Calculated properties

1. monoclinic SnGe2O6 [C2/c, No. 15]: HSE theoretical VBM–CBM gap 4.0 eV
2. orthorhombic Hg5Se2Te3 [Imm2, No. 44], (100)-oriented surface, 4.6-Å-thick slab: GGA-PBE theoretical VBM–CBM gap 1.2 eV